Relaxed structures from a DFT study of a Si vacancy near the interface of Al2O3 on 4H-SiC(0001)

They can include metastable forms and reference structures, such as a clean host or a free molecule. Learned potentials proposed many of the starting structures, and made any amorphous part.

A periodic cell (Al50C75H4O81Si74, charge -2, net moment 2 μB), relaxed in HSE06:
284
Lattice="11.0974 0 0 -0.4268 11.0892 0 0.2194 0.2714 24.2736" pbc="T T T"
C 8.169 0.787 0.116
C 10.318 3.073 0.222
C 7.303 3.736 0.214
C 4.266 4.429 0.174
C 6.475 6.641 0.226
C 0.428 8.196 0.219
C 8.672 8.902 0.249
C 5.577 9.616 0.175
C 0.051 0.08 0.285
C 5.164 1.506 0.308
C 3.418 7.501 0.264
C 2.579 10.467 0.272
C 2.202 2.326 0.368
C 1.279 5.227 0.373
C 9.449 5.969 0.434
Si 6.474 0.255 0.817
Si 8.598 2.51 0.799
Si 5.591 3.258 0.849
Si 4.726 6.18 0.779
Si 6.883 8.388 0.797
Si 0.45 1.829 0.896
Si 7.719 5.436 0.919
Si 1.697 7.005 0.884
Si 3.913 9.193 0.907
Si 0.868 9.892 0.901
Si 8.996 10.673 0.858
Si 3.482 1.064 0.988
Si 2.623 4.043 1.012
Si 9.902 7.691 1.005
Si 10.695 4.73 1.067
C 6.457 0.284 2.721
C 8.594 2.511 2.713
C 5.586 3.262 2.736
C 4.725 6.214 2.707
C 6.895 8.424 2.698
C 9.02 10.662 2.741
C 3.463 1.06 2.812
C 0.481 1.795 2.782
C 7.721 5.459 2.797
C 1.74 6.962 2.781
C 3.887 9.189 2.759
C 0.911 9.919 2.783
C 2.605 4.019 2.851
C 10.705 4.733 2.891
C 9.87 7.701 2.852
Si 1.76 0.553 3.437
Si 9.856 1.293 3.399
Si 6.876 2.013 3.36
Si 3.904 2.774 3.439
Si 8.982 4.217 3.445
Si 6.003 4.981 3.398
Si 3.036 5.753 3.425
Si 8.144 7.198 3.421
Si 5.175 7.946 3.362
Si 2.192 8.691 3.432
Si 10.291 9.44 3.432
Si 7.304 10.154 3.373
Si 0.899 3.502 3.47
Si 0.051 6.473 3.473
Si 4.325 10.899 3.462
C 6.915 2.213 5.196
C 7.445 10.019 5.205
C 4.185 10.866 5.234
C 1.733 0.566 5.317
C 9.856 1.297 5.297
C 3.884 2.773 5.315
C 0.9 3.506 5.34
C 9.007 4.235 5.327
C 6 4.998 5.293
C 3.032 5.735 5.313
C 0.046 6.463 5.343
C 8.147 7.19 5.308
C 5.164 7.943 5.266
C 2.179 8.66 5.316
C 10.305 9.436 5.315
Si 3.5 1.011 5.91
Si 0.466 1.776 5.94
Si 8.566 2.501 5.943
Si 5.589 3.254 5.928
Si 2.615 4.001 5.937
Si 10.711 4.737 5.948
Si 7.716 5.469 5.926
Si 4.739 6.237 5.924
Si 1.754 6.96 5.948
Si 9.855 7.709 5.93
Si 6.853 8.439 5.93
Si 3.91 9.226 5.908
Si 0.921 9.916 5.93
Si 9.001 10.668 5.936
C 3.469 1.046 7.808
C 0.479 1.779 7.826
C 8.574 2.516 7.827
C 5.609 3.268 7.811
C 2.615 4.003 7.825
C 10.718 4.736 7.831
C 7.732 5.484 7.811
C 4.746 6.226 7.818
C 1.759 6.949 7.834
C 9.863 7.708 7.811
C 6.868 8.434 7.816
C 3.894 9.179 7.82
C 0.915 9.907 7.821
C 9.011 10.662 7.816
C 6.461 0.295 7.932
Si 8.103 0.776 8.434
Si 5.213 1.503 8.399
Si 2.203 2.268 8.436
Si 10.279 3 8.435
Si 7.31 3.769 8.448
Si 4.332 4.492 8.433
Si 9.437 5.988 8.44
Si 3.47 7.466 8.446
Si 0.476 8.183 8.445
Si 8.569 8.939 8.435
Si 5.608 9.71 8.441
Si 2.627 10.42 8.442
Si 10.723 11.131 8.431
Si 1.332 5.225 8.456
Si 6.459 6.715 8.454
C 5.164 1.57 10.307
C 10.275 2.994 10.318
C 4.329 4.494 10.333
C 9.459 6.004 10.318
C 6.469 6.7 10.348
C 0.485 8.169 10.348
C 8.571 8.941 10.322
C 10.733 11.12 10.319
C 8.144 0.791 10.367
C 2.197 2.286 10.357
C 7.326 3.797 10.372
C 1.33 5.209 10.367
C 3.454 7.447 10.352
C 5.583 9.64 10.394
C 2.615 10.431 10.363
Si 0.475 1.766 10.891
Si 8.562 2.503 10.893
Si 5.622 3.266 10.908
Si 2.63 4.006 10.934
Si 10.692 4.728 10.938
Si 4.762 6.223 10.935
Si 0.913 9.891 10.943
Si 9.001 10.663 10.904
Si 6.404 0.302 10.951
Si 3.495 1.079 10.953
Si 7.788 5.538 11.029
Si 1.756 6.924 10.957
Si 9.857 7.729 10.951
Si 6.869 8.423 11.003
Si 3.881 9.168 10.954
H 0.493 1.716 12.37
H 4.723 6.193 12.429
O 10.586 4.658 12.524
O 9.097 10.724 12.549
O 6.175 0.369 12.607
O 3.628 1.173 12.647
O 8.448 2.473 12.571
O 5.628 3.213 12.594
O 2.79 4.026 12.625
O 1.841 6.877 12.629
O 9.756 7.897 12.613
O 6.925 8.269 12.605
O 3.724 9.258 12.621
O 0.884 9.697 12.598
O 8.02 5.69 12.669
Al 4.049 2.927 13.53
Al 8.135 7.418 13.544
Al 4.243 10.849 13.455
Al 9.346 4.09 13.632
Al 2.036 8.508 13.643
Al 9.566 1.046 13.74
Al 6.907 2.357 13.729
Al 10.163 9.448 13.666
Al 2.556 5.429 13.909
O 10.325 2.615 14.142
O 10.458 11.12 14.434
O 7.96 1.028 14.598
O 5.14 1.973 14.638
O 7.737 3.764 14.599
O 8.716 8.897 14.617
O 2.721 10.146 14.609
O 3.935 4.403 14.725
O 2.881 7.087 14.722
O 0.491 8.808 14.772
O 1.999 1.639 14.922
Al 1.072 11.013 14.871
O 1.275 4.539 14.955
O 9.774 5.207 15.046
Al 0.702 2.788 15.056
O 5.137 10.494 15.147
O 7.645 6.818 15.24
Al 7.981 5.136 15.707
Al 6.681 11.194 15.776
Al 0.147 5.479 15.964
Al 3.81 9.624 16.062
Al 4.733 1.37 16.231
Al 8.155 8.384 16.213
Al 4.431 4.385 16.41
Al 2.832 7.164 16.474
O 10.948 2.399 16.646
O 0.963 6.895 16.599
Al 0.369 8.624 16.591
O 0.571 10.657 16.633
O 6.208 4.377 16.774
O 4.523 8.012 16.825
O 6.391 1.386 16.894
O 2.306 8.88 16.857
O 7.363 10.018 16.889
O 3.464 11.122 17.037
O 4.036 2.766 17.131
O 9.703 8.459 17.158
O 8.887 5.075 17.315
O 3.242 5.536 17.264
Al 0.226 0.94 17.549
O 0.345 4.712 17.632
Al 6.835 2.951 17.696
O 7.283 7.454 17.712
Al 10.032 3.577 17.754
Al 1.912 10.437 17.862
O 8.518 2.641 18.091
Al 5.62 7.785 18.207
O 1.831 1.094 18.377
Al 1.875 5.166 18.416
Al 8.63 6.482 18.358
O 9.644 11.245 18.532
Al 3.267 2.102 18.571
O 0.58 9.057 18.632
Al 7.128 10.314 18.677
O 5.544 9.488 18.886
Al 9.9 9.061 18.986
O 10.614 2.641 19.248
O 2.365 3.548 19.199
Al 9.14 1.47 19.398
O 6.149 3.464 19.367
O 9.813 7.232 19.422
O 2.689 10.002 19.359
O 7.372 0.81 19.539
O 4.594 1.188 19.483
O 5.352 6.467 19.523
O 8.19 9.3 19.608
O 1.69 6.429 19.686
Al 4.304 10.466 19.679
O 8.121 5.515 19.76
Al 1.778 8.418 19.845
Al 6.464 5.123 19.951
Al 0.999 2.842 20.122
Al 5.894 2.063 20.469
O 3.381 8.129 20.6
Al 9.421 6.288 20.929
O 10.204 9.711 20.939
O 1.505 1.371 21.044
Al 4.419 6.896 21.085
O 9.607 1.162 21.2
O 0.676 4.183 21.201
Al 1.501 5.811 21.437
Al 8.522 9.19 21.413
O 4.512 10.317 21.439
Al 11.141 0.266 21.5
O 1.365 9.07 21.529
O 4.403 2.554 21.61
O 3.416 5.465 21.601
O 11.015 6.842 21.733
O 8.274 7.401 21.708
O 7.196 2.342 21.784
O 6.446 5.15 21.782
O 5.73 7.878 21.859
O 9.243 4.696 22.011
O 7.269 10.36 21.959
Al 2.963 1.441 22.146
Al 3.024 9.325 22.052
Al 8.252 0.945 22.389
Al 7.653 3.958 22.531
Al 5.756 9.597 22.497
Al 3.923 4.064 22.634
Al 6.885 6.785 22.581
Al -0.002 8.512 22.558
Al 10.837 4.223 22.752
O 2.751 10.955 23.036
O 0.396 0.344 23.143
O 3.515 8.019 23.117
O 9.366 9.139 23.119
O 2.585 2.824 23.181
O 1.223 5.274 23.228
H 5.363 1.769 23.489
H 9.715 6.289 23.62

A periodic cell (Al50C75H4O81Si74, charge -3, net moment 1 μB), relaxed in HSE06:
284
Lattice="11.0974 0 0 -0.4268 11.0892 0 0.2194 0.2714 24.2736" pbc="T T T"
C 8.173 0.788 0.114
C 10.323 3.073 0.219
C 7.306 3.736 0.216
C 4.269 4.431 0.173
C 6.479 6.641 0.229
C 0.433 8.196 0.224
C 8.678 8.903 0.248
C 5.581 9.616 0.172
C 0.056 0.081 0.286
C 5.167 1.507 0.304
C 3.422 7.5 0.264
C 2.583 10.466 0.276
C 2.206 2.327 0.372
C 1.283 5.228 0.376
C 9.452 5.968 0.436
Si 6.476 0.259 0.829
Si 8.603 2.509 0.809
Si 4.73 6.18 0.787
Si 6.885 8.39 0.801
Si 0.454 1.831 0.902
Si 5.595 3.257 0.859
Si 7.722 5.434 0.929
Si 1.702 7.004 0.892
Si 3.919 9.193 0.91
Si 0.872 9.894 0.908
Si 8.999 10.676 0.86
Si 3.488 1.065 0.993
Si 2.628 4.044 1.018
Si 9.904 7.691 1.011
Si 10.698 4.73 1.073
C 6.462 0.293 2.716
C 8.604 2.509 2.704
C 5.586 3.262 2.731
C 4.73 6.215 2.71
C 6.899 8.426 2.699
C 9.024 10.663 2.739
C 3.469 1.059 2.813
C 0.488 1.796 2.783
C 7.724 5.458 2.802
C 1.745 6.964 2.784
C 3.891 9.19 2.759
C 0.915 9.92 2.786
C 2.609 4.021 2.853
C 10.708 4.735 2.894
C 9.872 7.702 2.855
Si 1.768 0.557 3.443
Si 9.857 1.298 3.4
Si 6.89 2.029 3.414
Si 3.914 2.774 3.443
Si 6.008 4.972 3.413
Si 3.042 5.753 3.429
Si 8.145 7.198 3.426
Si 5.177 7.947 3.365
Si 2.198 8.694 3.438
Si 10.293 9.444 3.435
Si 7.302 10.166 3.37
Si 0.904 3.504 3.473
Si 8.98 4.209 3.461
Si 0.055 6.473 3.477
Si 4.338 10.901 3.473
C 6.928 2.201 5.185
C 7.452 10.016 5.199
C 4.17 10.852 5.236
C 1.735 0.571 5.32
C 9.86 1.309 5.293
C 3.898 2.774 5.315
C 0.909 3.511 5.342
C 9.032 4.253 5.336
C 5.994 5.015 5.301
C 3.035 5.738 5.316
C 0.051 6.472 5.346
C 8.147 7.196 5.311
C 5.16 7.95 5.269
C 2.176 8.656 5.32
C 10.306 9.442 5.316
Si 3.51 1.011 5.906
Si 0.463 1.781 5.934
Si 8.523 2.508 5.906
Si 5.644 3.227 5.893
Si 2.629 3.997 5.933
Si 10.718 4.746 5.948
Si 7.719 5.466 5.921
Si 4.745 6.242 5.924
Si 1.756 6.961 5.948
Si 9.855 7.714 5.929
Si 6.85 8.445 5.931
Si 3.906 9.23 5.909
Si 0.923 9.921 5.928
Si 8.999 10.683 5.928
C 3.467 1.045 7.809
C 0.478 1.78 7.824
C 8.57 2.515 7.816
C 5.614 3.262 7.803
C 2.619 4.002 7.825
C 10.722 4.738 7.834
C 7.734 5.483 7.812
C 4.746 6.227 7.822
C 1.759 6.948 7.837
C 9.863 7.71 7.812
C 6.865 8.433 7.821
C 3.889 9.174 7.827
C 0.914 9.908 7.822
C 9.007 10.663 7.813
C 6.449 0.278 7.962
Si 8.091 0.777 8.421
Si 5.216 1.499 8.393
Si 2.203 2.266 8.43
Si 10.27 2.998 8.422
Si 7.31 3.761 8.437
Si 4.341 4.485 8.421
Si 9.437 5.986 8.436
Si 3.469 7.464 8.447
Si 0.476 8.183 8.442
Si 8.566 8.941 8.431
Si 2.627 10.42 8.44
Si 10.719 11.133 8.424
Si 1.334 5.222 8.453
Si 6.46 6.712 8.452
Si 5.602 9.707 8.45
C 5.159 1.573 10.31
C 10.274 2.994 10.312
C 4.33 4.492 10.329
C 9.46 6.003 10.318
C 0.485 8.169 10.349
C 8.569 8.94 10.324
C 10.731 11.119 10.316
C 8.145 0.791 10.367
C 2.194 2.285 10.357
C 7.326 3.795 10.372
C 1.331 5.208 10.367
C 6.47 6.696 10.352
C 3.453 7.444 10.357
C 5.579 9.629 10.412
C 2.615 10.431 10.367
Si 6.402 0.301 10.939
Si 3.494 1.081 10.949
Si 0.471 1.766 10.883
Si 8.561 2.501 10.885
Si 5.622 3.265 10.903
Si 2.631 4.005 10.928
Si 10.693 4.724 10.932
Si 4.761 6.218 10.932
Si 9.856 7.728 10.946
Si 0.911 9.893 10.938
Si 8.999 10.664 10.899
Si 7.79 5.531 11.026
Si 1.755 6.922 10.955
Si 6.867 8.418 11.008
Si 3.879 9.164 10.958
H 0.485 1.714 12.364
H 4.718 6.186 12.428
O 10.591 4.653 12.521
O 9.099 10.721 12.548
O 6.175 0.378 12.607
O 3.623 1.175 12.65
O 8.452 2.473 12.57
O 5.63 3.215 12.595
O 2.792 4.027 12.624
O 1.84 6.876 12.632
O 9.76 7.894 12.613
O 6.932 8.258 12.612
O 3.713 9.257 12.63
O 0.88 9.7 12.598
O 8.031 5.676 12.673
Al 4.241 10.857 13.45
Al 4.051 2.928 13.522
Al 8.145 7.41 13.543
Al 9.338 4.093 13.618
Al 2.043 8.513 13.634
Al 9.565 1.05 13.73
Al 6.906 2.348 13.717
Al 10.163 9.451 13.657
Al 2.557 5.431 13.901
O 10.32 2.619 14.144
O 10.452 11.122 14.436
O 7.961 1.025 14.597
O 5.133 1.969 14.638
O 7.734 3.759 14.601
O 8.723 8.891 14.619
O 2.721 10.152 14.614
O 3.934 4.403 14.725
O 2.885 7.089 14.722
O 0.495 8.816 14.771
O 1.991 1.635 14.93
Al 1.066 11.008 14.868
O 1.276 4.539 14.954
O 9.774 5.207 15.041
Al 0.698 2.788 15.052
O 5.137 10.492 15.147
O 7.648 6.815 15.241
Al 7.986 5.133 15.702
Al 6.68 11.195 15.774
Al 0.147 5.477 15.96
Al 3.809 9.625 16.06
Al 4.729 1.369 16.23
Al 8.156 8.383 16.211
Al 4.428 4.383 16.41
Al 2.831 7.163 16.472
O 10.947 2.402 16.647
O 0.959 6.896 16.593
Al 0.368 8.626 16.587
O 0.568 10.653 16.635
O 6.202 4.374 16.779
O 4.522 8.011 16.828
O 6.388 1.387 16.893
O 2.305 8.879 16.858
O 7.363 10.018 16.886
O 3.464 11.12 17.04
O 4.032 2.764 17.132
O 9.703 8.458 17.161
O 8.889 5.078 17.312
O 3.239 5.535 17.264
Al 0.225 0.941 17.544
O 0.345 4.715 17.631
Al 6.831 2.95 17.7
O 7.281 7.454 17.712
Al 10.031 3.579 17.755
Al 1.911 10.435 17.862
O 8.516 2.647 18.092
Al 5.619 7.785 18.211
O 1.829 1.092 18.374
Al 1.874 5.166 18.419
Al 8.629 6.482 18.358
O 9.64 11.251 18.526
Al 3.264 2.1 18.573
O 0.581 9.055 18.633
Al 7.132 10.313 18.675
O 5.545 9.489 18.884
Al 9.903 9.059 18.993
O 10.613 2.646 19.249
O 2.362 3.547 19.198
Al 9.138 1.472 19.399
O 6.144 3.467 19.37
O 9.815 7.228 19.422
O 2.689 10.004 19.36
O 7.376 0.808 19.531
O 4.594 1.188 19.483
O 5.351 6.47 19.527
O 8.19 9.295 19.605
O 1.69 6.43 19.686
Al 4.306 10.466 19.682
O 8.119 5.515 19.757
Al 1.779 8.419 19.85
Al 6.463 5.125 19.956
Al 0.996 2.846 20.127
Al 5.884 2.072 20.479
O 3.383 8.131 20.599
Al 9.422 6.286 20.932
O 10.203 9.72 20.923
O 1.505 1.373 21.043
Al 4.419 6.901 21.099
O 9.606 1.166 21.199
O 0.675 4.187 21.201
Al 1.504 5.812 21.442
Al 8.527 9.19 21.414
O 4.516 10.315 21.439
Al 11.139 0.268 21.502
O 1.364 9.069 21.532
O 4.398 2.556 21.61
O 3.417 5.465 21.598
O 11.017 6.845 21.731
O 8.275 7.401 21.706
O 7.195 2.344 21.781
O 6.449 5.152 21.782
O 5.737 7.88 21.859
O 9.246 4.698 22.008
O 7.273 10.362 21.954
Al 3.025 9.327 22.059
Al 2.957 1.443 22.155
Al 8.252 0.947 22.395
Al 7.655 3.959 22.539
Al 5.763 9.6 22.501
Al 3.921 4.067 22.643
Al 6.888 6.786 22.589
Al 0.007 8.505 22.574
Al 10.84 4.228 22.759
O 2.752 10.955 23.034
O 0.403 0.344 23.142
O 3.515 8.009 23.111
O 9.374 9.139 23.113
O 2.582 2.829 23.181
O 1.227 5.28 23.228
H 5.367 1.769 23.486
H 9.714 6.29 23.622

A periodic cell (Al50C75H4O81Si74, charge -4), relaxed in HSE06:
284
Lattice="11.0974 0 0 -0.4268 11.0892 0 0.2194 0.2714 24.2736" pbc="T T T"
C 8.174 0.788 0.112
C 10.323 3.074 0.222
C 7.306 3.736 0.218
C 4.268 4.431 0.173
C 6.481 6.639 0.229
C 0.436 8.194 0.232
C 8.683 8.904 0.244
C 5.583 9.617 0.17
C 0.059 0.081 0.283
C 5.168 1.507 0.3
C 3.424 7.498 0.262
C 2.585 10.465 0.279
C 2.204 2.327 0.375
C 1.283 5.228 0.381
C 9.452 5.969 0.439
Si 6.478 0.258 0.842
Si 8.602 2.507 0.815
Si 4.733 6.179 0.793
Si 6.887 8.39 0.808
Si 0.453 1.829 0.91
Si 5.594 3.255 0.863
Si 7.722 5.434 0.938
Si 1.706 7.004 0.902
Si 3.924 9.192 0.914
Si 0.873 9.896 0.917
Si 9.003 10.677 0.865
Si 3.491 1.065 0.995
Si 2.628 4.043 1.024
Si 9.903 7.692 1.021
Si 10.698 4.73 1.081
C 6.471 0.286 2.712
C 8.603 2.507 2.704
C 5.585 3.262 2.73
C 4.731 6.214 2.711
C 6.9 8.424 2.692
C 9.03 10.667 2.731
C 3.47 1.062 2.813
C 0.49 1.798 2.786
C 7.726 5.457 2.806
C 1.747 6.966 2.788
C 3.895 9.191 2.757
C 0.917 9.92 2.791
C 2.608 4.023 2.856
C 10.708 4.735 2.898
C 9.872 7.704 2.86
Si 1.771 0.556 3.448
Si 9.855 1.291 3.403
Si 6.886 2.019 3.417
Si 3.916 2.774 3.444
Si 6.011 4.97 3.417
Si 3.046 5.755 3.433
Si 8.142 7.206 3.442
Si 5.187 7.952 3.367
Si 2.206 8.699 3.443
Si 7.318 10.154 3.429
Si 0.903 3.503 3.477
Si 8.977 4.204 3.467
Si 0.054 6.475 3.483
Si 10.286 9.448 3.451
Si 4.351 10.907 3.476
C 6.92 2.224 5.181
C 7.46 10.011 5.189
C 4.15 10.861 5.232
C 1.732 0.575 5.323
C 9.856 1.294 5.291
C 3.895 2.778 5.316
C 0.91 3.508 5.345
C 9.038 4.236 5.34
C 5.992 5.02 5.305
C 3.04 5.738 5.319
C 0.058 6.468 5.349
C 8.155 7.163 5.322
C 5.176 7.956 5.267
C 2.196 8.654 5.324
C 10.341 9.437 5.327
Si 3.504 1.014 5.902
Si 0.451 1.774 5.93
Si 8.521 2.49 5.899
Si 5.642 3.235 5.889
Si 2.629 3.999 5.931
Si 10.719 4.742 5.946
Si 7.727 5.454 5.92
Si 4.754 6.256 5.92
Si 1.761 6.962 5.946
Si 9.856 7.715 5.923
Si 6.891 8.483 5.893
Si 3.926 9.235 5.902
Si 0.937 9.915 5.927
Si 8.965 10.642 5.891
C 3.464 1.049 7.811
C 0.475 1.779 7.824
C 8.569 2.511 7.815
C 5.612 3.267 7.804
C 2.619 4.003 7.826
C 10.723 4.736 7.835
C 7.736 5.478 7.816
C 4.748 6.231 7.822
C 1.762 6.949 7.839
C 9.866 7.708 7.814
C 6.871 8.434 7.813
C 3.894 9.177 7.827
C 0.921 9.908 7.825
C 9.008 10.658 7.804
C 6.44 0.288 7.989
Si 8.093 0.771 8.408
Si 5.211 1.505 8.393
Si 2.199 2.267 8.426
Si 10.267 2.996 8.417
Si 7.31 3.759 8.433
Si 4.342 4.49 8.417
Si 1.334 5.224 8.449
Si 9.437 5.986 8.432
Si 6.467 6.719 8.442
Si 3.473 7.468 8.442
Si 0.478 8.185 8.438
Si 8.565 8.943 8.423
Si 5.61 9.706 8.439
Si 2.631 10.422 8.437
Si 10.713 11.129 8.412
C 5.153 1.58 10.316
C 10.273 2.995 10.311
C 4.329 4.496 10.33
C 9.461 6.002 10.319
C 8.571 8.938 10.325
C 10.731 11.119 10.312
C 8.148 0.79 10.366
C 2.191 2.287 10.358
C 7.326 3.793 10.374
C 1.331 5.21 10.368
C 6.472 6.696 10.352
C 3.454 7.446 10.357
C 0.487 8.17 10.351
C 5.581 9.629 10.416
C 2.617 10.433 10.371
Si 6.402 0.305 10.925
Si 3.492 1.085 10.948
Si 0.469 1.765 10.877
Si 8.562 2.498 10.878
Si 5.62 3.268 10.9
Si 2.631 4.006 10.923
Si 10.694 4.724 10.93
Si 4.763 6.221 10.927
Si 9.857 7.729 10.942
Si 0.912 9.896 10.934
Si 9 10.662 10.892
Si 7.791 5.529 11.022
Si 1.757 6.923 10.951
Si 6.87 8.418 11.006
Si 3.882 9.166 10.954
H 0.479 1.712 12.36
H 4.716 6.188 12.426
O 10.596 4.65 12.521
O 9.101 10.718 12.546
O 6.179 0.392 12.605
O 8.454 2.472 12.569
O 5.632 3.221 12.597
O 2.793 4.029 12.624
O 1.842 6.877 12.633
O 9.762 7.891 12.614
O 6.934 8.253 12.614
O 3.712 9.26 12.632
O 0.879 9.706 12.601
O 3.62 1.178 12.654
O 8.038 5.668 12.675
Al 4.244 10.863 13.442
Al 4.055 2.931 13.515
Al 8.149 7.405 13.537
Al 9.333 4.092 13.607
Al 2.047 8.517 13.626
Al 10.159 9.452 13.649
Al 9.563 1.051 13.721
Al 6.905 2.339 13.705
Al 2.557 5.434 13.892
O 10.316 2.619 14.145
O 10.444 11.121 14.44
O 7.961 1.023 14.596
O 5.128 1.969 14.639
O 7.731 3.754 14.601
O 8.725 8.888 14.62
O 2.72 10.151 14.616
O 3.934 4.404 14.726
O 2.887 7.088 14.723
O 0.495 8.82 14.771
O 1.981 1.625 14.938
Al 1.06 10.997 14.861
Al 0.694 2.785 15.048
O 1.278 4.536 14.954
O 9.774 5.202 15.039
O 5.136 10.491 15.146
O 7.649 6.811 15.241
Al 7.991 5.13 15.697
Al 6.678 11.195 15.772
Al 0.148 5.475 15.956
Al 3.807 9.623 16.056
Al 4.724 1.368 16.229
Al 8.154 8.381 16.209
Al 4.423 4.38 16.409
Al 2.829 7.162 16.471
O 10.944 2.405 16.647
O 0.957 6.896 16.589
Al 0.365 8.626 16.586
O 0.565 10.647 16.634
O 6.194 4.371 16.784
O 4.521 8.008 16.829
O 6.384 1.386 16.893
O 2.305 8.876 16.859
O 7.361 10.016 16.883
O 3.463 11.117 17.039
O 4.025 2.761 17.133
O 9.7 8.455 17.162
O 8.888 5.08 17.311
O 3.235 5.534 17.266
Al 0.224 0.938 17.536
O 0.343 4.717 17.631
Al 6.824 2.948 17.704
O 7.275 7.453 17.71
Al 10.029 3.581 17.755
Al 1.91 10.432 17.86
O 8.511 2.651 18.092
Al 5.614 7.783 18.216
O 1.826 1.09 18.367
Al 1.871 5.167 18.422
Al 8.626 6.485 18.357
O 9.636 11.256 18.517
Al 3.258 2.098 18.576
O 0.581 9.051 18.631
Al 7.131 10.31 18.673
O 5.541 9.49 18.882
Al 9.903 9.06 18.999
O 2.355 3.546 19.198
O 10.607 2.653 19.251
Al 9.134 1.471 19.398
O 6.137 3.469 19.373
O 9.815 7.226 19.422
O 2.684 10.008 19.361
O 7.379 0.805 19.521
O 4.592 1.189 19.483
O 5.346 6.473 19.533
O 8.185 9.288 19.6
O 1.687 6.43 19.688
Al 4.303 10.465 19.686
O 8.114 5.517 19.754
Al 1.776 8.42 19.854
Al 6.458 5.129 19.961
Al 0.988 2.85 20.132
Al 5.867 2.081 20.491
O 3.382 8.134 20.596
Al 9.42 6.285 20.934
O 10.2 9.733 20.899
O 1.501 1.374 21.035
Al 4.414 6.907 21.118
O 9.602 1.169 21.198
O 0.671 4.191 21.204
Al 1.503 5.812 21.449
Al 8.533 9.193 21.415
O 4.518 10.312 21.439
Al 11.134 0.269 21.503
O 1.359 9.065 21.536
O 4.385 2.557 21.608
O 3.413 5.463 21.596
O 11.016 6.845 21.731
O 8.275 7.403 21.703
O 7.189 2.346 21.777
O 6.45 5.154 21.782
O 5.74 7.883 21.858
O 7.276 10.363 21.947
O 9.243 4.699 22.005
Al 3.023 9.328 22.066
Al 2.941 1.442 22.166
Al 8.249 0.949 22.402
Al 7.653 3.96 22.546
Al 5.768 9.603 22.506
Al 6.89 6.789 22.595
Al 0.016 8.492 22.596
Al 3.913 4.067 22.652
Al 10.836 4.232 22.769
O 2.751 10.953 23.031
O 0.421 0.358 23.137
O 3.512 7.996 23.104
O 9.387 9.143 23.105
O 2.571 2.834 23.18
O 1.226 5.286 23.23
H 5.367 1.768 23.482
H 9.712 6.29 23.625
